Computed values

| Compound | Symmetry | Case | Functional | Remark | Result |
|---|---|---|---|---|---|
| zirconium trialuminide | I4/mmm | W incorporated on the Zr sublattice, tetragonal D0₂₃ phase, Pearson symbol tI16 | r2SCAN + defect scattering theory | not checked against measurements | Tr(Δρ_0)/(3c) (c → 0) 15.7 μΩ cm per at.%; a-axis residual resistivity per atomic percent in the dilute limit 10.5 μΩ cm per at.%; out-of-plane (c-axis) residual resistivity per at.%, dilute limit 26.2 μΩ cm per at.% |
| ruthenium aluminide | Pm-3m | Pt incorporated on the Al sublattice | PBEsol + defect scattering theory | not checked against measurements | Δρ_0/c in the dilute limit 6.95 μΩ cm per at.% |